| formula | case | functional | remark | enthalpy change of the reaction at 298 K [eV] |
|---|---|---|---|---|
| reaction Mo(CH2CHCH2)Cp(CO)2(g) + 3 H2(g) → Mo(s) + 4 C2H4(g) + 2 CO(g) | - | ωB97M-V with measured sublimation enthalpies | this method missed its lab check | 0.84 |
| reaction Ru(cymene)(chd)(g) → Ru(s) + cyclo[C(C(CH2)(CH3))CHCHC(CH3)CHCH](g) + C6H6(g) + 2 H2(g) | chd: 1,3-cyclohexadiene, cymene: p-cymene | CCSD(T) with measured sublimation enthalpies | - | 0.56 |